DFT results

H interstitial in 2:1:1 (In:Ga:Zn) amorphous In-Ga-Zn oxide, structure 1, 171 atoms per cell by HSE06 + transition-state theory with r2SCAN prefactors (remark: a learned potential made the glass; the activation energy is too high, to judge by measurements) -> log10 of the defect's diffusivity in cm²/s (charge +1, at 100 °C) -16.0, log10 of the defect's diffusivity in cm²/s (charge +1, at 200 °C) -12.8, log10 of the defect's diffusivity in cm²/s (charge +1, at 300 °C) -10.8, log10 of the defect's diffusivity in cm²/s (charge +1, at 400 °C) -9.3
gaseous ZnMe(iBu), name: isobutyl(methyl)zinc by binary-encounter-Bethe (BEB) theory on Hartree-Fock orbitals with an ωB97M-V threshold (remark: not checked against measurements) -> total electron-impact ionization cross section at 70 eV 16.6 Å², total electron-impact ionization cross section at 100 eV 16.2 Å², total electron-impact ionization cross section at 200 eV 13.1 Å², total electron-impact ionization cross section at 500 eV 7.98 Å², total electron-impact ionization cross section at 1000 eV 4.95 Å²
surface decomposition of CHCHC* to CCHC* + H* on the Al termination of Al$_3$Ti(110) by r2SCAN+rVV10//rev-vdW-DF2 (remark: not checked against measurements) -> reaction energy (each species adsorbed separately) 0.29 eV
Rh(CH$_2$CHCH$_2$)$_3$ + Al(C$_2$H$_5$)$_3$ → Rh(CH$_2$CHCH$_2$)$_2$(C$_2$H$_5$) + Al(CH$_2$CHCH$_2$)(C$_2$H$_5$)$_2$ (gas-phase ligand exchange) by ωB97M-V on a saddle from the learned potential OrbMol-v2 (remark: not checked against measurements; DFT didn't confirm this saddle) -> transition-state electronic energy relative to the separated reactants (singlet path, step 2 of 2) 29.9 kJ/mol
dissociation of PbF⁻ into Pb⁻ and F in the gas phase by ωB97M-V//ωB97X-D3(BJ) (remark: not checked against measurements) -> dissociation energy at 0 K 4.63 eV
wet-etch step in which aqueous HF$_2$⁻ breaks the Si(OH)$_2$-Si bond on a Si(100)-like edge of the H-capped Si10 cage, 3 additional explicit H₂O, etchant at 1 mol L⁻¹, associative reaction path by LC-ωPBE-D3(BJ)/SMD//B3LYP-D4 (remark: this method missed its lab check) -> Gibbs energy of the product complex relative to the separated reactants (25 °C) -60.8 kJ/mol
interstitial H in amorphous InGaZnO4 of low density (5.24 g/cm³), charge +1, as a hydroxyl whose O is bonded to In at 2.14 Å, In at 2.16 Å, Zn at 2.26 Å, with the next O 1.83 Å from H by r2SCAN (remark: a learned potential made the glass; this method's wavenumbers just missed their lab check) -> harmonic O-H stretch wavenumber 3378 cm-1, O-H bond length 0.984 Å, Bader charge of H 0.62 e
surface decomposition of Al(CH$_3$)$_2$ClF* to Al(CH$_3$)$_2$F* + Cl* on the Al termination of RuAl(100) by optB88-vdW//rev-vdW-DF2 (remark: this method puts whole depositions too far uphill) -> reaction energy (each species adsorbed separately) 0.03 eV
gas-phase dissociation CF3CF2CHF2⁺ → n-C3F7⁺ + H, parent molecule: 1,1,1,2,2,3,3-heptafluoropropane by ωB97M-V//ωB97X-D3(BJ) (remark: not checked against measurements) -> dissociation energy at 0 K 1.65 eV
bare Ru(0001), C atom (in C9H9O3Ru; bonded to 3 C and Ru) of the adsorbed product of the step Ru(dmbd)(CO)3 → C9H9O3Ru* + H* (Ru(dmbd)(CO)3 dissociates at a C-H bond of one of the diene's methyls; dmbd = 2,3-dimethylbutadiene), coverage 0.99 per nm² by PBEsol ΔSCF on r2SCAN+rVV10 geometries (remark: its lab check passed, but had no case like this; the product may have lower forms) -> core-level C 1s binding energy (from the Fermi level, calibrated to one measured line) 285.44 eV
gallium(III) antimonide, Ta incorporated on the Ga sublattice, under the most favourable growth conditions for the dopant, Δμ_Ta = -0.41 eV and Δμ_Ga = -0.32 eV relative to the elemental phases by r2SCAN+rVV10 with HSE06 band edges (remark: an unsure finite-size correction; not checked against measurements) -> formation energy with Fermi level at valence band top (charge +1) 2.82 eV, formation energy with Fermi level at valence band top (charge 0) 2.87 eV, formation energy with Fermi level at valence band top (charge -1) 3.95 eV, formation energy with Fermi level at valence band top (charge -2) 5.38 eV, formation energy with Fermi level at valence band top (charge -4) 7.00 eV, formation energy with Fermi level in mid gap 2.87 eV
4H-SiC in P63mc, Sc on Si's site next to interstitial C, 4H polytype, charge -1, Cs symmetry by HSE06 at r2SCAN's lattice -> bond length C-C (at the defect) 1.350 Å
amorphous In-Ga-Zn oxide (In:Ga:Zn = 4:2:3), O atom (bonded to 1 In, 1 Ga and 1 Zn at 1.80 to 2.08 Å), defect-free, quenched sample 2 by LAK on r2SCAN geometries (remark: such values missed their lab check; a learned potential made the glass) -> quadrupole coupling C_Q of ¹⁷O 3.90 MHz
hydrogen interstitial (H_i) in amorphous In-Zn oxide with In:Zn = 1:1, Zn–H–In bridge in charge state -1, Zn–H 1.61 Å, H–In 2.04 Å, min. H···O separation 2.47 Å by r2SCAN (remark: a learned potential made the glass; this method's wavenumbers just missed their lab check) -> highest harmonic wavenumber of H 1580 cm-1, Bader charge of H -0.44 e
scission of the Si-N bond of Si(NH$_2$)(OH)$_2$-NH$_2$ (a Si3N4 model cluster) by OH⁻ in aqueous solution, 3 additional explicit H₂O, etchant at 1 mol L⁻¹, associative reaction path by ωB97M-V/SMD//B3LYP-D4 (remark: this method missed its lab check; in ωB97M-V/SMD it lies below a neighboring minimum, so is no barrier from that side) -> Gibbs energy of the fifth transition state relative to the separated reactants (H transfer, 25 °C) 11.1 kJ/mol, Gibbs energy of the sixth transition state relative to the separated reactants (Si-N breaks, 25 °C) 8.2 kJ/mol
amorphous phase of In-Ga-Zn-O with 3:1:2 cation stoichiometry, O atom (bonded to 3 In and 1 Zn; 2.91 Å from the defect) at an O vacancy (charge 0; the missing O was bonded to 1 In, 1 Ga and 2 Zn; nearest metals Ga at 1.7 Å, In at 1.9 Å, Zn at 2.4 Å, Zn at 2.9 Å and Zn at 2.9 Å) by LAK on r2SCAN geometries (remark: such values missed their lab check; a learned potential made the glass; includes a lasting rearrangement of the glass) -> quadrupole coupling C_Q of ¹⁷O 2.38 MHz
amorphous phase of Al$_2$O$_3$, reaction Al-O + NH3 → Al-NH2 + H-O of one molecule with one Al-O bond, for one 1.75 Å Al–O bond selected for low product energy, attacked Al coordinated by 4 O, leaving O by 2 Al, Al–O–Al angle 141° by r2SCAN+rVV10 (remark: this method missed its lab check on reaction energies; a learned potential made the glass; other bonds change too; the search is unsure in glasses with a metal; the molecule splits at another bond first; the attacked bond doesn't fully break) -> reaction energy (from the free gas and the empty glass, negative if favourable) -0.24 eV
beta-Si$_3$N$_4$ (0001) with 6.0 OH and 6.0 NH groups per nm², tetraisopropoxohafnium adsorbed, in-plane cell area 1.50 nm² by HSE06-D3(BJ)//r2SCAN+rVV10 (remark: not checked against measurements; the slab has a lower form) -> molecular adsorption energy (negative if bound) -1.66 eV
gaseous AlF(OH)2, name: fluorodihydroxoaluminium by r2SCAN-D4//ωB97X-D3(BJ) (remark: not checked against measurements) -> vertical ionization energy 11.58 eV, adiabatic ionization energy 10.98 eV, adiabatic electron affinity 0.42 eV, anion vertical detachment energy 1.39 eV
a stack of MoSe2, WSe2 and MoSe2 (bottom to top) in AbA BcB CbC stacking, sites lettered from the bottom, anions in capitals, strained to a common lattice by HSE06-D3(BJ) on r2SCAN+rVV10 geometries (remark: not checked against measurements) -> electrostatic potential step (vacuum above minus below) -45.6 mV, out-of-plane 2D polarization (positive upward) -0.404 pC/m
gallium mononitride, S incorporated on the N sublattice paired with a Ga monovacancy, q = -2 by r2SCAN (remark: such values missed their lab check, which had only other elements) -> initial-state Ga 2p binding-energy shift from the perfect crystal (mean over 3 atoms 2.7 Å from the defect's centre) -0.34 eV, initial-state Ga 2p binding-energy shift from the perfect crystal (one atom 3.1 Å from the defect's centre) -0.98 eV, initial-state Ga 2p binding-energy shift from the perfect crystal (mean over 3 atoms 3.2 Å from the defect's centre) -1.08 eV, initial-state Ga 2p binding-energy shift from the perfect crystal (one atom 3.3 Å from the defect's centre) -1.07 eV, initial-state Ga 2p binding-energy shift from the perfect crystal (mean over 2 atoms 3.6 Å from the defect's centre) -1.10 eV, initial-state Ga 2p binding-energy shift from the perfect crystal (mean over 2 atoms 3.8 Å from the defect's centre) -1.12 eV
e + Mo(OAc)$_3$ → OAc + Mo(OAc)$_2$+ + 2e (dissociative ionization, gas phase) by B2GP-PLYP-D3(BJ)//ωB97X-D3(BJ) (remark: not checked against measurements) -> thermochemical threshold energy at 0 K 11.45 eV
vacancy-compensated Sr-doped Pca2₁ Hf$_{0.5}$Zr$_{0.5}$O$_2$, Sr on 6.25% of cation sites and vacancies on 3.12% of O sites, film orientation (001), biaxial strain 0%, alloy model: one Hf$_{15}$Zr$_{15}$Sr$_2$O$_{62}$ SQS, domain state: single, tensor axes: 1 = long axis, 3 = P direction from the fluorite reference by PBEsol (remark: not checked against measurements) -> piezoelectric constant d33,f of a clamped film (along its normal) -4.03 pm/V
a CuInP2S6-type monolayer of CuInP2S6 in its polar form, the polar form is taken with its dipole pointing up, in an applied vertical field D/ε0, positive upward, atoms held fixed by PBEsol (remark: not checked against measurements) -> calculated band gap at -2 V/nm 1.736 eV, calculated band gap at -1 V/nm 1.728 eV, calculated band gap at -0.4 V/nm 1.723 eV, calculated band gap at 0 V/nm 1.720 eV, calculated band gap at 0.4 V/nm 1.716 eV, calculated band gap at 1 V/nm 1.710 eV
aqueous Si-F bond hydrolysis in the fluorinated SiO$_2$ cluster model Si(OSiH$_3$)$_3$-F with HF assistance, 3 additional explicit H₂O, etchant at 1 mol L⁻¹, associative reaction path by DLPNO-CCSD(T)/CBS//B3LYP-D4 plus ωB97M-V/SMD solvation (remark: this method missed its lab check) -> Gibbs energy of the reactant complex relative to the separated reactants (25 °C) 32.1 kJ/mol, Gibbs energy of the intermediate relative to the separated reactants (adduct, 25 °C) 83.0 kJ/mol, Gibbs energy of the second transition state relative to the separated reactants (Si-F breaks, 25 °C) 98.3 kJ/mol, Gibbs energy of the product complex relative to the separated reactants (25 °C) 55.8 kJ/mol
C3≡Si• dangling bond near the Al$_2$O$_3$/4H-SiC(0001) interface, 0.8 Å into the 4H-SiC from interface 1, the Si face, (0001), of 4H-SiC against Al2O3, total charge +1, reaction: Si-H → bare Si + H in a nearby bond by r2SCAN (remark: one path at one site in one model; the end is hardly a minimum; the same calculation in HSE06 missed its lab check) -> reverse barrier 0.02 eV
high-Σ asymmetric grain boundary in fcc Cu (Σ75, 52.2°, planes (3 $\bar{4}$ 0)/(2 $\bar{1}$1 10)) with interstitial C, site ranked 37 of 70 by stability with a machine-learned interatomic potential (1 = most stable), 1.04 solute atoms/nm² by r2SCAN (remark: may depend on the cell's size) -> shortest C-Cu distance 1.98 Å, Bader charge of the C solute -0.97 e, Voronoi volume of the C solute 8.1 Å³
O-site N dopant in amorphous InGaZnO (In/Ga/Zn = 1/2/1), at an O site with original bond lengths of 1.87 and 1.91 Å (Zn–O) and 1.99 Å (In–O), E$_F$ at the CBM, relative to ½N$_2$ and ½O$_2$ by HISS (remark: a learned potential made the glass; not checked against measurements, and a related check on crystals missed; one site in one model) -> formation energy (charge -1) 3.37 eV
AlN (wurtzite), Sr content 8.33% and Sn content 8.33% of cation sites, cell and ions relaxed to zero stress, single Al$_{40}$Sr$_4$Sn$_4$N$_{48}$ SQS cell by r2SCAN+rVV10 -> mean Born effective charge of N (perpendicular to c) -2.60 e, mean Born effective charge of N (along c) -2.74 e
amorphous phase of In-Ga-Zn-O with 3:1:1 cation stoichiometry, In atom (with a share of the trapped electrons; neighbours O at 2.12, 2.16, 2.33 and 2.39 Å; nearest metal Ga at 2.64 Å; 2.3 Å from the defect) at an O vacancy holding one H (charge -1; as H on metal; the missing O was bonded to 2 In and 2 Zn; nearest metals Zn at 2.0 Å, In at 2.3 Å, In at 2.4 Å, Ga at 2.5 Å and Zn at 2.6 Å) by HSE06 ΔSCF on r2SCAN geometries (remark: not checked against measurements; a learned potential made the glass; it may ionize in a larger cell; metals trap two of the electrons, and in HSE06 such forms are almost never as stable as charge +1; without the cell's charged background, about 0.2 eV higher per unit of positive charge) -> core-level In 3d binding-energy shift (relative to its element's mean in the defect-free film) -0.13 eV
hydroxylated m-ZrO$_2$($\bar{1}$11) with 4.5 bridging OH/nm², reaction O-[C5H13O2Si]* + Ru(EtCp)2 → O-Ru(EtCp)* + [C5H13O2Si]EtCp* (Ru(EtCp)2 = bis(ethylcyclopentadienyl)ruthenium) at a full inhibitor layer of trimethoxy(propyl)silane (bound by Si(nPr)(OMe)3 + H* → SiC5H13O2* + CH4O; 2.3 per nm²), less one molecule per cell,, 10 Pa gas pressure, 1.33 nm² cell by transition-state theory on r2SCAN+rVV10 (remark: not checked against measurements; the product can fall back, so it assumes a further step that takes 1 s; with estimated vibrations) -> log10 of the net rate per site in s⁻¹, ignoring competing reactions (150 °C) -45.5, log10 of the net rate per site in s⁻¹, ignoring competing reactions (250 °C) -39.7, log10 of the net rate per site in s⁻¹, ignoring competing reactions (350 °C) -35.7
SiHMe3 adsorbed on bare monoclinic HfO2(-111), coverage 0.76 per nm², intact by HSE06-D3//r2SCAN+rVV10 (remark: not checked against measurements) -> adsorption energy (negative if bound) -1.05 eV